DFT results

According to r2SCAN+rVV10, Ru(EtCp)2 adsorbed on Si0.5Ge0.5(100)-(2×1), with one Cl on each dimer atom (coverage 0.82 per nm², intact) (remark: the gap nearly closes, so it's sensitive to the cell and method; one random arrangement of the alloy) has a shortest nonbonded distance from adsorbate Ru to surface Cl of 3.82 Å and a largest change in Ru-C bond length on adsorption of 0.013 Å.